Relaxed structures from a DFT study of interstitial Ru in Bi3SbTe6 (R-3m)

They can include metastable forms and reference structures, such as a clean host or a free molecule. Learned potentials proposed many of the starting structures, and made any amorphous part.

A periodic cell (Bi18RuSb6Te36, charge +2), relaxed in r2SCAN+rVV10:
61
Lattice="-4.3691 -2.5225 -10.4233 8.7383 5.045 -10.4233 0 -15.1351 0" pbc="T T T"
Sb 4.346 -7.553 -18.8
Bi 4.405 -0.047 -18.806
Te 2.072 -13.935 -17.072
Te 4.329 -10.024 -17.071
Te 2.227 -6.285 -17.102
Te 4.397 -2.529 -17.051
Te 4.418 -12.583 -14.272
Te 0.018 -12.793 -14.211
Te 2.255 -8.795 -14.186
Te 6.517 -8.758 -14.201
Te -0.009 -5.081 -14.224
Te 4.33 -5.067 -14.18
Te 2.037 -1.157 -14.211
Te 6.615 -1.216 -14.187
Bi -2.237 -11.385 -12.472
Bi 2.3 -11.343 -12.461
Bi 0.021 -7.619 -12.466
Sb 4.367 -7.54 -12.467
Bi -2.159 -3.838 -12.471
Bi 2.129 -3.812 -12.472
Bi 6.519 -3.74 -12.467
Bi 4.434 0.097 -12.461
Bi 6.602 3.813 -12.503
Sb 0.041 0.022 -12.371
Te 4.368 -10.08 -10.512
Te 6.562 1.256 -10.509
Te 0.022 -10.128 -10.426
Te -2.192 -6.292 -10.429
Te 2.185 -6.304 -10.428
Te 6.564 -6.319 -10.428
Te 4.348 -2.483 -10.426
Te 2.19 1.264 -10.419
Te -2.193 -13.865 -10.342
Te 0.003 -2.533 -10.338
Bi -0.064 -12.708 -8.391
Bi -2.154 -8.87 -8.386
Bi 2.242 -8.799 -8.389
Bi 6.528 -8.773 -8.382
Sb 0.002 -5.075 -8.379
Bi 4.348 -4.997 -8.388
Bi 2.073 -1.269 -8.39
Bi 6.608 -1.227 -8.39
Sb 4.331 2.499 -8.4
Bi -2.227 -1.286 -8.346
Te -2.249 -11.392 -6.664
Te 0.042 -7.543 -6.677
Te 2.117 -3.82 -6.666
Te 2.299 -11.431 -6.623
Te 4.378 -7.535 -6.627
Te -2.145 -3.851 -6.65
Te -0.042 -0.026 -6.577
Te 4.353 0.138 -6.621
Ru 4.369 2.523 -5.245
Te -0.034 -10.079 -3.8
Te 2.145 -6.329 -3.757
Te 0.041 -2.587 -3.78
Te 2.332 1.341 -3.768
Bi -0.031 -12.565 -2.05
Sb 0.021 -5.058 -2.047
Te 0.002 -7.567 -0.004
Te 0.002 0.002 -0.003

A periodic cell (Bi18RuSb6Te36, charge +2, atomic moments summing to 1.7 μB), relaxed in r2SCAN+rVV10:
61
Lattice="-4.3691 -2.5225 -10.4233 8.7383 5.045 -10.4233 0 -15.1351 0" pbc="T T T"
Sb 4.338 -7.551 -18.77
Bi 4.407 -0.059 -18.829
Te 4.331 -10.028 -17.072
Te 2.222 -6.291 -17.089
Te 4.384 -2.526 -17.051
Te 2.013 1.162 -17.125
Te 4.397 -12.595 -14.271
Te 2.246 -8.804 -14.2
Te 6.52 -8.764 -14.203
Te -0.003 -5.067 -14.231
Te 4.341 -5.07 -14.188
Te 6.604 -1.219 -14.201
Te 0.009 -12.819 -14.128
Te 2.007 -1.149 -14.129
Bi -2.233 -11.36 -12.452
Bi 2.265 -11.345 -12.474
Bi 0.027 -7.606 -12.485
Sb 4.372 -7.539 -12.491
Bi -2.15 -3.848 -12.458
Bi 2.153 -3.82 -12.454
Bi 6.535 -3.74 -12.486
Bi 4.414 0.068 -12.475
Bi 6.592 3.807 -12.509
Sb 0.001 -15.132 -12.208
Te 4.372 -10.054 -10.506
Te 6.586 1.248 -10.505
Te 0.014 -10.117 -10.426
Te -2.187 -6.296 -10.428
Te 2.187 -6.305 -10.427
Te 6.562 -6.313 -10.428
Te 4.355 -2.496 -10.426
Te 2.185 1.261 -10.416
Te -2.213 -13.858 -10.343
Te 0.002 -2.554 -10.343
Sb 4.37 2.524 -8.581
Bi -0.048 -12.679 -8.372
Bi -2.171 -8.871 -8.37
Bi 2.221 -8.788 -8.411
Bi 6.521 -8.767 -8.405
Bi 4.341 -5.011 -8.369
Bi 2.105 -1.27 -8.372
Bi 6.606 -1.251 -8.413
Sb -0.001 -5.079 -8.348
Bi -2.215 -1.28 -8.337
Te 2.344 -11.448 -6.706
Te 0.03 -7.542 -6.667
Te -2.149 -3.848 -6.65
Te 4.364 0.189 -6.707
Te -2.24 -11.386 -6.645
Te 4.376 -7.55 -6.626
Te 2.128 -3.813 -6.646
Te -0.022 -0.015 -6.572
Ru 4.362 -12.614 -5.229
Te -0.017 -10.082 -3.807
Te 2.148 -6.321 -3.766
Te 0.037 -2.584 -3.781
Te 2.379 1.367 -3.718
Sb 0.025 -5.057 -2.069
Bi -0.036 -12.553 -2.036
Te 0.001 -7.565 -0.004
Te 0.004 0.003 -0.005

A periodic cell (Bi18RuSb6Te36, charge +4, atomic moments summing to 1.5 μB), relaxed in r2SCAN+rVV10:
61
Lattice="-4.3691 -2.5225 -10.4233 8.7383 5.045 -10.4233 0 -15.1351 0" pbc="T T T"
Sb 4.315 -7.528 -18.757
Bi 4.437 -0.055 -18.809
Te 1.974 -13.993 -17.164
Te 4.321 -10.022 -17.059
Te 2.212 -6.283 -17.083
Te 4.396 -2.522 -17.044
Ru 0.002 0.001 -15.635
Te 4.417 -12.581 -14.299
Te 2.256 -8.791 -14.199
Te 6.52 -8.752 -14.211
Te -0.015 -5.07 -14.235
Te 4.336 -5.061 -14.192
Te 6.621 -1.22 -14.202
Te 0.023 -12.874 -14.116
Te 1.967 -1.113 -14.118
Bi -2.256 -11.386 -12.465
Bi 2.308 -11.323 -12.488
Bi 0.028 -7.62 -12.469
Sb 4.361 -7.501 -12.508
Bi -2.168 -3.869 -12.468
Bi 2.119 -3.829 -12.467
Bi 6.522 -3.734 -12.469
Bi 4.454 0.095 -12.49
Bi 6.613 3.817 -12.535
Sb -0.008 -0.004 -12.161
Te 4.361 -10.066 -10.533
Te 6.572 1.243 -10.533
Te 0.018 -10.121 -10.427
Te -2.189 -6.297 -10.426
Te 2.185 -6.307 -10.426
Te 6.559 -6.315 -10.426
Te 4.352 -2.491 -10.428
Te 2.186 1.262 -10.421
Te -2.201 -13.853 -10.314
Te 0.011 -2.544 -10.314
Sb 4.379 2.527 -8.673
Bi -0.083 -12.706 -8.358
Bi -2.156 -8.878 -8.385
Bi 2.251 -8.785 -8.389
Bi 6.54 -8.742 -8.384
Bi 4.34 -4.994 -8.384
Bi 2.064 -1.288 -8.361
Bi 6.625 -1.225 -8.39
Sb 0.008 -5.11 -8.334
Bi -2.238 -1.293 -8.316
Te 2.402 -11.494 -6.724
Te 0.033 -7.552 -6.66
Te 4.351 0.261 -6.727
Te -2.254 -11.39 -6.647
Te 4.384 -7.542 -6.619
Te -2.15 -3.861 -6.639
Te 2.114 -3.821 -6.648
Te -0.044 -0.029 -6.549
Te -0.027 -10.088 -3.81
Te 2.156 -6.331 -3.77
Te 0.052 -2.59 -3.791
Te 2.403 1.385 -3.68
Sb 0.054 -5.085 -2.087
Bi -0.066 -12.556 -2.045
Te -0.001 -7.566 -0.003
Te 0.003 0.002 -0.003

A periodic cell (Bi18RuSb6Te36, atomic moments summing to 1.7 μB), relaxed in r2SCAN+rVV10 with forces of up to 0.18 eV/Å left:
61
Lattice="-4.3691 -2.5225 -10.4233 8.7383 5.045 -10.4233 0 -15.1351 0" pbc="T T T"
Sb 4.361 -7.579 -18.816
Bi 4.368 -0.046 -18.831
Te 4.351 -10.027 -17.102
Te 2.243 -6.32 -17.116
Te 4.376 -2.526 -17.049
Te 2.169 1.251 -17.018
Te 0 -12.813 -14.216
Te 4.411 -12.586 -14.237
Te 2.246 -8.812 -14.178
Te 6.515 -8.775 -14.182
Te -0.001 -5.084 -14.232
Te 4.351 -5.086 -14.196
Te 2.007 -1.16 -14.21
Te 6.599 -1.214 -14.179
Bi 2.236 -11.363 -12.475
Bi -2.206 -11.346 -12.494
Bi 0.003 -7.601 -12.486
Bi -2.146 -3.788 -12.483
Bi 2.178 -3.808 -12.495
Bi 6.528 -3.764 -12.488
Bi 4.384 0.053 -12.474
Bi 6.591 3.806 -12.467
Sb 4.386 -7.591 -12.424
Sb 0.043 -15.106 -12.305
Te 4.363 -10.069 -10.491
Te 6.569 1.248 -10.49
Te -2.192 -13.859 -10.38
Te 0.011 -10.119 -10.428
Te -2.188 -6.295 -10.432
Te 2.188 -6.301 -10.439
Te 6.562 -6.315 -10.434
Te -4.356 -2.515 -10.43
Te 0.011 -2.536 -10.38
Te 4.351 -2.498 -10.428
Te 2.18 1.26 -10.423
Bi -0.027 -12.656 -8.377
Bi -2.187 -8.84 -8.396
Bi 2.199 -8.788 -8.419
Bi 6.513 -8.805 -8.407
Sb -0.014 -5.048 -8.391
Bi 4.36 -5.042 -8.396
Bi -2.189 -1.265 -8.375
Bi 2.135 -1.262 -8.378
Bi 6.599 -1.269 -8.422
Sb 4.35 2.513 -8.136
Te -2.246 -11.378 -6.67
Te 0.015 -7.514 -6.692
Te -2.142 -3.833 -6.68
Te 2.132 -3.823 -6.672
Te 2.191 -11.343 -6.574
Te 4.367 -7.561 -6.624
Te -0.012 -0.008 -6.589
Te 4.384 0.003 -6.577
Ru 4.351 2.511 -5.378
Te -0.029 -10.072 -3.807
Te 2.138 -6.301 -3.77
Te 0.025 -2.581 -3.761
Te 2.328 1.342 -3.788
Bi 0.017 -12.578 -2.06
Sb -0.012 -5.015 -2.001
Te 0.008 -7.568 -0.018

A periodic cell (Bi18RuSb6Te36, charge -2), relaxed in r2SCAN+rVV10 with forces of up to 0.14 eV/Å left:
61
Lattice="-4.3691 -2.5225 -10.4233 8.7383 5.045 -10.4233 0 -15.1351 0" pbc="T T T"
Te 4.384 2.528 -20.807
Sb 4.336 -7.526 -18.761
Bi 4.369 0.033 -18.735
Te 4.403 -9.989 -17.072
Te 2.175 -6.299 -17.092
Te 4.331 -2.506 -17.018
Te 2.304 1.331 -16.906
Te 4.428 -12.575 -14.271
Te -0.005 -12.678 -14.177
Te 6.486 -8.792 -14.185
Te 2.243 -8.708 -14.213
Te 4.336 -5.062 -14.168
Te -0.023 -5.032 -14.225
Te 6.688 -1.27 -14.217
Te 2.126 -1.235 -14.175
Bi -2.191 -11.367 -12.455
Bi 2.225 -11.315 -12.506
Bi 0.001 -7.539 -12.461
Bi 2.167 -3.783 -12.454
Bi 6.577 -3.795 -12.46
Bi 4.42 0.017 -12.509
Bi 6.575 3.797 -12.46
Sb 4.378 -7.551 -12.45
Bi -2.18 -3.789 -12.447
Sb -0.017 -0.01 -12.445
Te 2.165 1.251 -10.734
Te 4.372 -10.063 -10.452
Te 6.58 1.249 -10.457
Te -2.197 -13.897 -10.429
Te 0.013 -10.071 -10.443
Te -2.19 -6.319 -10.408
Te 2.181 -6.323 -10.41
Te 6.539 -6.304 -10.41
Te -0.028 -2.523 -10.429
Te 4.391 -2.52 -10.441
Te 8.722 -2.518 -10.412
Sb 4.467 2.571 -8.49
Bi -0.063 -12.552 -8.434
Bi 2.177 -8.912 -8.351
Bi 2.202 -1.341 -8.436
Bi -2.12 -1.224 -8.357
Bi 6.48 -1.227 -8.355
Bi -2.258 -8.856 -8.33
Bi 6.585 -8.845 -8.31
Sb 0.02 -5.094 -8.337
Bi 4.309 -5.097 -8.33
Ru 2.303 -13.803 -8.132
Te 0 -7.578 -6.668
Te 0.078 -15.088 -6.606
Te 2.191 -11.428 -6.589
Te 4.367 -7.612 -6.592
Te -2.084 -3.805 -6.65
Te 4.309 0.049 -6.589
Te -2.4 -11.328 -6.538
Te 2.098 -3.975 -6.54
Te -0.001 -10.115 -3.799
Te -0.003 -2.599 -3.763
Te 2.156 1.24 -3.771
Te 2.152 -6.325 -3.744
Bi 0 -12.608 -2.023
Sb 0.016 -5.046 -2.028

A periodic cell (Bi18RuSb6Te36, charge -1, atomic moments summing to 0.9 μB), relaxed in r2SCAN+rVV10 with forces of up to 0.12 eV/Å left:
61
Lattice="-4.3691 -2.5225 -10.4233 8.7383 5.045 -10.4233 0 -15.1351 0" pbc="T T T"
Sb 4.375 -7.599 -18.817
Bi 4.338 -0.056 -18.846
Te 4.36 -10.031 -17.111
Te 2.257 -6.327 -17.111
Te 2.139 -13.898 -17.027
Te 4.383 -2.526 -17.037
Te -0.019 -12.83 -14.271
Te 1.989 -1.171 -14.271
Te 2.244 -8.82 -14.175
Te 6.512 -8.785 -14.165
Te 0.016 -5.078 -14.228
Te 4.366 -5.091 -14.187
Te 6.59 -1.21 -14.174
Te 4.395 2.537 -14.221
Bi 2.182 -11.384 -12.491
Bi -2.186 -11.326 -12.482
Bi 0.01 -7.586 -12.488
Bi -2.133 -3.781 -12.479
Bi 2.208 -3.8 -12.483
Bi 6.542 -3.765 -12.491
Bi 4.339 0.017 -12.489
Bi 6.572 -11.339 -12.448
Sb 4.392 -7.61 -12.407
Sb 0.034 0.019 -12.351
Te 4.358 -10.068 -10.463
Te 6.566 1.245 -10.462
Te -2.183 -13.858 -10.398
Te -4.351 -10.089 -10.435
Te 0.016 -10.109 -10.418
Te -2.185 -6.287 -10.426
Te 2.195 -6.292 -10.432
Te 6.569 -6.316 -10.429
Te -4.356 -2.514 -10.429
Te 0.016 -2.532 -10.399
Te 4.362 -2.498 -10.418
Te 2.165 1.251 -10.44
Bi -0.003 -12.633 -8.372
Bi -2.188 -8.832 -8.382
Bi 2.187 -8.77 -8.411
Bi 6.488 -8.827 -8.423
Sb -0.023 -5.023 -8.391
Bi 4.366 -5.045 -8.383
Bi -2.181 -1.262 -8.381
Bi 2.164 -1.254 -8.373
Bi 6.606 -1.288 -8.416
Sb 4.329 2.501 -8.156
Te -2.225 -11.376 -6.666
Te 0.015 -7.496 -6.687
Te -2.138 -3.825 -6.686
Te 2.145 -3.806 -6.665
Te 2.207 -11.335 -6.56
Te 4.373 -7.551 -6.613
Te -0.001 -0.001 -6.6
Te 4.397 0.013 -6.563
Ru 4.32 2.493 -5.397
Te -0.021 -10.059 -3.806
Te 2.142 -6.288 -3.759
Te 2.326 1.341 -3.819
Te 0.013 -2.579 -3.744
Bi 0.03 -12.568 -2.057
Sb -0.026 -5.002 -1.983

A periodic cell (Bi18RuSb6Te36, charge -1, atomic moments summing to 2.3 μB), relaxed in r2SCAN+rVV10 with forces of up to 0.13 eV/Å left:
61
Lattice="-4.3691 -2.5225 -10.4233 8.7383 5.045 -10.4233 0 -15.1351 0" pbc="T T T"
Sb 4.345 -7.58 -18.807
Bi 4.371 -0.046 -18.826
Te 4.349 -10.02 -17.093
Te 2.231 -6.319 -17.082
Te 2.17 -13.881 -17.028
Te 4.358 -2.53 -17.014
Te 0.012 -5.075 -14.261
Te 0.001 -12.843 -14.223
Te 2.251 -8.811 -14.188
Te 6.509 -8.769 -14.182
Te 4.356 -5.086 -14.209
Te 6.604 -1.213 -14.19
Te 1.986 -1.146 -14.221
Te 4.422 2.554 -14.246
Bi 2.222 -11.372 -12.492
Bi -2.2 -11.335 -12.486
Bi 6.591 -11.328 -12.461
Bi 0.005 -7.584 -12.505
Bi -2.149 -3.785 -12.498
Bi 2.192 -3.807 -12.485
Bi 6.541 -3.771 -12.506
Bi 4.372 0.045 -12.493
Sb 4.391 -7.58 -12.42
Sb 0.029 0.017 -12.285
Te 4.361 -10.064 -10.494
Te 6.574 1.244 -10.494
Te -2.203 -13.856 -10.367
Te -4.352 -10.094 -10.442
Te 0.009 -10.116 -10.424
Te -2.185 -6.294 -10.433
Te 2.19 -6.291 -10.439
Te 6.564 -6.311 -10.436
Te -4.354 -2.513 -10.421
Te 0.007 -2.549 -10.366
Te 4.352 -2.5 -10.424
Te 2.18 1.259 -10.425
Bi -0.027 -12.652 -8.368
Bi -2.199 -8.829 -8.367
Bi 2.188 -8.771 -8.43
Bi 6.516 -8.803 -8.405
Sb -0.022 -5.06 -8.381
Bi 4.363 -5.056 -8.368
Bi -2.19 -1.265 -8.383
Bi 2.136 -1.265 -8.369
Bi 6.607 -1.286 -8.434
Sb 4.346 -12.624 -8.154
Te -2.251 -11.377 -6.654
Te 0.009 -7.522 -6.654
Te -2.136 -3.839 -6.67
Te 2.132 -3.827 -6.655
Te 2.193 -11.338 -6.584
Te 4.361 -7.573 -6.592
Te -0.014 -0.009 -6.579
Te 4.386 0.003 -6.589
Ru 4.352 2.511 -5.413
Te -0.02 -10.061 -3.841
Te 2.144 -6.297 -3.788
Te 0.026 -2.589 -3.762
Te 2.354 1.359 -3.808
Bi 0.018 -12.579 -2.075
Sb 0 -5.018 -1.999

A periodic cell (Bi18RuSb6Te36, charge +1, atomic moments summing to 0.8 μB), relaxed in r2SCAN+rVV10:
61
Lattice="-4.3691 -2.5225 -10.4233 8.7383 5.045 -10.4233 0 -15.1351 0" pbc="T T T"
Sb 4.356 -7.566 -18.799
Bi 4.384 -0.057 -18.836
Te 4.34 -10.025 -17.088
Te 2.235 -6.3 -17.113
Te 4.39 -2.524 -17.058
Te 2.13 -13.903 -17.027
Te 4.417 -12.583 -14.25
Te 0.009 -12.831 -14.203
Te 2.253 -8.816 -14.188
Te 6.518 -8.767 -14.193
Te 0.002 -5.094 -14.228
Te 4.341 -5.073 -14.194
Te 6.599 -1.206 -14.186
Te 1.998 -1.149 -14.203
Bi -2.215 -11.357 -12.494
Bi 2.253 -11.364 -12.477
Bi 0.015 -7.622 -12.487
Bi -2.139 -3.82 -12.485
Bi 2.165 -3.808 -12.492
Bi 6.513 -3.741 -12.486
Bi 4.39 0.068 -12.476
Bi 6.602 3.813 -12.481
Sb 4.375 -7.584 -12.437
Sb 0.046 0.025 -12.267
Te 4.372 -10.068 -10.498
Te 6.574 1.253 -10.497
Te -2.196 -13.861 -10.366
Te 0.019 -10.126 -10.427
Te -2.19 -6.285 -10.437
Te 2.191 -6.301 -10.441
Te 6.57 -6.322 -10.438
Te -4.354 -2.514 -10.438
Te 0.006 -2.542 -10.364
Te 4.348 -2.487 -10.426
Te 2.183 1.262 -10.418
Bi -0.036 -12.671 -8.38
Bi -2.172 -8.861 -8.392
Bi 2.219 -8.788 -8.42
Bi 6.51 -8.785 -8.41
Sb -0.004 -5.061 -8.376
Bi 4.348 -5.018 -8.392
Bi -2.203 -1.272 -8.36
Bi 2.116 -1.263 -8.38
Bi 6.607 -1.252 -8.422
Sb 4.322 -12.638 -8.179
Te -2.243 -11.382 -6.662
Te 0.031 -7.528 -6.689
Te -2.142 -3.843 -6.668
Te 2.128 -3.819 -6.663
Te 2.202 -11.357 -6.576
Te 4.377 -7.545 -6.631
Te -0.018 -0.011 -6.585
Te 4.375 0.02 -6.579
Ru 4.341 2.506 -5.369
Te -0.044 -10.065 -3.801
Te 2.147 -6.318 -3.773
Te 0.035 -2.58 -3.773
Te 2.358 1.36 -3.79
Bi -0.008 -12.557 -2.061
Sb -0.009 -5.029 -2.016
Te 0.01 -7.565 -0.019

A periodic cell (Bi18RuSb6Te36, charge +3, atomic moments summing to 0.8 μB), relaxed in r2SCAN+rVV10:
61
Lattice="-4.3691 -2.5225 -10.4233 8.7383 5.045 -10.4233 0 -15.1351 0" pbc="T T T"
Sb 4.318 -7.53 -18.757
Bi 4.426 -0.048 -18.807
Te 1.989 -13.984 -17.146
Te 4.316 -10.022 -17.051
Te 2.21 -6.273 -17.08
Te 4.397 -2.522 -17.048
Te 4.419 -12.58 -14.3
Te 2.251 -8.789 -14.203
Te 6.52 -8.748 -14.218
Te -0.014 -5.071 -14.228
Te 4.326 -5.05 -14.191
Te 6.623 -1.229 -14.204
Te 0.015 -12.862 -14.123
Te 1.974 -1.128 -14.125
Bi -2.246 -11.392 -12.465
Bi 2.31 -11.331 -12.484
Bi 0.028 -7.62 -12.466
Sb 4.361 -7.504 -12.51
Bi -2.169 -3.856 -12.469
Bi 2.118 -3.817 -12.464
Bi 6.523 -3.736 -12.465
Bi 4.448 0.1 -12.487
Bi 6.611 3.817 -12.534
Sb -0.001 0 -12.183
Te 4.372 -10.064 -10.541
Te 6.579 1.252 -10.54
Te 0.025 -10.132 -10.426
Te -2.188 -6.298 -10.426
Te 2.185 -6.306 -10.425
Te 6.559 -6.313 -10.425
Te 4.346 -2.479 -10.427
Te 2.185 1.262 -10.422
Te -2.208 -13.862 -10.308
Te -0.001 -2.547 -10.307
Sb 4.371 2.524 -8.656
Bi -0.077 -12.71 -8.362
Bi -2.154 -8.877 -8.386
Bi 2.252 -8.796 -8.389
Bi 6.539 -8.755 -8.383
Bi 4.342 -4.994 -8.387
Bi 2.062 -1.28 -8.366
Bi 6.616 -1.22 -8.389
Sb 0.009 -5.108 -8.335
Bi -2.238 -1.292 -8.316
Te 2.396 -11.481 -6.719
Te 0.044 -7.562 -6.659
Te 4.356 0.248 -6.724
Te -2.254 -11.383 -6.644
Te 4.384 -7.541 -6.624
Te -2.15 -3.863 -6.631
Te 2.121 -3.824 -6.646
Te -0.046 -0.031 -6.55
Ru 4.371 2.523 -5.212
Te -0.028 -10.089 -3.804
Te 2.159 -6.34 -3.772
Te 0.055 -2.59 -3.798
Te 2.384 1.376 -3.701
Sb 0.051 -5.083 -2.088
Bi -0.056 -12.564 -2.045
Te 0 -7.567 -0.002
Te 0.001 0.001 -0.002

A periodic cell (Bi18RuSb6Te36, charge +2), relaxed in r2SCAN+rVV10:
61
Lattice="-4.3691 -2.5225 -10.4233 8.7383 5.045 -10.4233 0 -15.1351 0" pbc="T T T"
Sb 4.342 -7.508 -18.833
Bi 4.336 -0.029 -18.821
Te 4.387 -9.989 -17.117
Te 2.25 -6.333 -17.095
Te 2.228 1.171 -17.012
Te 4.365 -2.454 -16.939
Ru 4.365 0 -15.673
Te 0.056 -5.028 -14.267
Te 6.468 -1.153 -14.265
Te 4.387 2.419 -14.305
Te -0.041 -12.666 -14.158
Te 2.273 -8.865 -14.189
Te 6.491 -8.805 -14.189
Te 4.349 -5.154 -14.162
Te 2.244 -1.158 -14.24
Bi 2.163 -11.39 -12.471
Bi -2.236 -11.304 -12.467
Bi 0.038 -7.573 -12.511
Sb 4.397 -7.633 -12.45
Bi -2.116 -3.751 -12.503
Bi 2.206 -3.796 -12.493
Bi 6.504 -3.787 -12.501
Bi 6.635 3.773 -12.461
Sb -0.044 -15.08 -12.449
Bi 4.405 0.03 -12.383
Te -2.198 -6.326 -10.547
Te -2.158 -13.908 -10.445
Te 0 -10.09 -10.431
Te 4.391 -10.128 -10.43
Te 2.159 -6.272 -10.416
Te 6.555 -6.304 -10.432
Te 0.004 -2.522 -10.43
Te 8.713 -2.488 -10.424
Te 6.556 1.265 -10.421
Te 2.194 -13.849 -10.307
Te 4.379 -2.52 -10.344
Bi -2.204 -16.38 -8.366
Bi 2.229 -8.873 -8.395
Bi -2.168 -8.788 -8.391
Bi 6.603 -8.827 -8.37
Sb 0.052 -5.101 -8.41
Bi 4.381 -5.095 -8.359
Bi 2.126 -1.287 -8.352
Bi 6.482 -1.245 -8.388
Sb 4.287 2.423 -8.42
Bi -0.042 -12.601 -8.338
Te 2.232 -11.391 -6.663
Te -2.277 -11.312 -6.669
Te 0.036 -7.51 -6.697
Te 2.095 -3.863 -6.667
Te -0.054 -15.153 -6.588
Te 4.405 -7.62 -6.618
Te -2.222 -3.873 -6.611
Te 4.334 0.043 -6.638
Te 2.278 -13.792 -3.766
Te -0.037 -10.038 -3.824
Te 2.134 -6.255 -3.769
Te 0.041 -2.563 -3.787
Bi -0.011 -12.566 -2.071
Sb 0.085 -4.942 -2.009
Te -0.005 -0.004 -0.09

A periodic cell (Bi18RuSb6Te36, charge +1, atomic moments summing to 0.9 μB), relaxed in r2SCAN+rVV10:
61
Lattice="-4.3691 -2.5225 -10.4233 8.7383 5.045 -10.4233 0 -15.1351 0" pbc="T T T"
Te 4.363 -12.608 -20.766
Sb 4.406 -7.615 -18.793
Bi 4.306 -0.037 -18.775
Te 2.068 -13.912 -17.073
Te 4.387 -10.027 -17.065
Te 2.283 -6.355 -17.093
Te 4.325 -2.555 -16.998
Te -0.026 -5.052 -14.321
Te -0.013 -12.681 -14.169
Te 4.4 -12.582 -14.229
Te 2.207 -8.759 -14.152
Te 4.354 -5.113 -14.165
Te 2.135 -1.225 -14.184
Te 6.648 -1.222 -14.159
Te 6.461 -8.795 -14.138
Bi 2.19 -11.344 -12.486
Bi -2.145 -3.768 -12.524
Bi 6.578 -3.79 -12.468
Bi 2.177 -3.745 -12.451
Bi 4.399 0.027 -12.476
Bi -2.177 -11.394 -12.435
Bi 6.57 -11.32 -12.446
Bi -0.027 -7.572 -12.424
Sb 4.341 -7.513 -12.44
Sb 0.061 0.007 -12.428
Te 2.159 -13.865 -10.49
Te 4.365 -2.535 -10.468
Te -2.167 -13.911 -10.409
Te -0.006 -10.094 -10.394
Te 4.376 -10.14 -10.379
Te 2.163 -6.272 -10.404
Te 6.544 -6.306 -10.399
Te -0.011 -2.522 -10.417
Te 8.711 -2.48 -10.409
Te 6.539 1.255 -10.405
Te -2.178 -6.311 -10.323
Bi 2.139 -1.277 -8.462
Bi 0.014 -12.606 -8.371
Sb 4.321 -12.545 -8.41
Bi 2.166 -8.76 -8.352
Bi 6.545 -8.817 -8.355
Sb -0.071 -5.039 -8.378
Bi -2.183 -1.305 -8.353
Bi -2.205 -8.823 -8.343
Bi 4.385 -5.037 -8.344
Bi 6.522 -1.291 -8.328
Te 2.242 -11.336 -6.681
Te -2.213 -11.426 -6.649
Te -0.011 -7.481 -6.635
Te 4.348 -7.529 -6.584
Te -2.165 -3.835 -6.646
Te 2.142 -3.664 -6.568
Te 4.228 -0.015 -6.569
Te 0.087 -0.06 -6.534
Ru 2.197 -1.267 -5.1
Te 0.013 -10.121 -3.787
Te 0.066 -2.554 -3.822
Te 2.222 1.237 -3.828
Te 2.115 -6.3 -3.708
Bi -0.033 -12.617 -2.013
Sb 0.04 -5.089 -1.969

A periodic cell (Bi18RuSb6Te36, atomic moments summing to 1.6 μB), relaxed in r2SCAN+rVV10 with forces of up to 0.10 eV/Å left:
61
Lattice="-4.3691 -2.5225 -10.4233 8.7383 5.045 -10.4233 0 -15.1351 0" pbc="T T T"
Sb 4.348 -7.554 -18.841
Bi 4.42 0.001 -18.809
Te 2.173 -13.878 -17.127
Te 4.355 -10.011 -17.099
Te 2.225 -6.317 -17.101
Te 4.391 -2.494 -17.029
Te -0.053 -12.614 -14.289
Te 4.385 -12.572 -14.258
Te 0.022 -5.009 -14.26
Te 2.278 -8.745 -14.203
Te 6.542 -8.744 -14.187
Te 4.413 -5.049 -14.185
Te 2.114 -1.175 -14.175
Te 6.601 -1.182 -14.163
Bi -2.164 -11.308 -12.53
Bi 2.202 -11.284 -12.506
Bi 6.564 -11.303 -12.493
Bi 0.037 -7.541 -12.511
Sb 4.417 -7.507 -12.458
Bi -2.151 -3.79 -12.478
Bi 2.211 -3.757 -12.487
Bi 6.603 -3.715 -12.456
Bi 4.357 0.074 -12.475
Sb 0.006 0.004 -12.435
Te 4.379 -10.063 -10.499
Te 2.188 -6.269 -10.496
Te -2.159 -13.836 -10.368
Te 2.178 -13.803 -10.438
Te 0.012 -10.055 -10.442
Te -4.344 -10.044 -10.365
Te -2.149 -6.303 -10.43
Te 6.571 -6.272 -10.434
Te 0.016 -2.489 -10.429
Te 4.395 -2.5 -10.43
Te 6.569 1.296 -10.435
Bi -2.18 -16.342 -8.379
Bi -0.013 -12.562 -8.362
Sb 4.418 -12.582 -8.432
Bi 2.183 -8.799 -8.409
Bi 6.539 -8.821 -8.405
Sb 0.028 -4.964 -8.439
Bi 4.346 -5.02 -8.405
Bi 2.19 -1.174 -8.39
Bi 6.581 -1.243 -8.377
Bi -2.163 -8.82 -8.349
Te -2.253 -11.367 -6.666
Te -2.079 -3.797 -6.686
Te 2.151 -3.745 -6.704
Te 4.385 0.139 -6.686
Te 0.015 -15.092 -6.612
Te 2.261 -11.237 -6.587
Te 4.32 -7.563 -6.568
Te 0.121 -7.512 -6.584
Ru 2.192 -8.799 -5.174
Te 0.042 -10.035 -3.89
Te 2.134 -6.312 -3.868
Te 0.016 -2.588 -3.753
Te 2.253 -13.833 -3.746
Bi 0.06 -12.567 -2.041
Sb -0.024 -4.999 -1.998
Te 0.007 -15.089 -0.009
